| Crystal | Functional | Remark | ΔE‡ for passage through the sheet, relative to the landing site [eV] |
|---|---|---|---|
| one Co atom on free-standing monolayer 1T-HfS2 with two S vacancies, one in each face and as close as they can be | rev-vdW-DF2 on r²SCAN+rVV10 geometries | not checked against measurements | 1.64 |